Computed values

formula  space group  theory  cell volume per atom [Å3/atom]
AgF$_2$Li  R$\bar{3}$m  vdW-DF2  13.4